DFT results

Compound & System & Theory & Remark & Formation energy with Fermi level at valence band top (charge 0) [eV] & Formation energy with Fermi level at valence band top (charge -1) [eV] \\
\hline
wurtzstannite Cu₂ZnGeS₄ & N dopant on a S site, 2a (0, 0.68, 0.36), allowed μ_i giving the lowest defect ΔH_f & r²SCAN with HSE06 band edges & further charges may be stable & 2.60 & 3.13 \\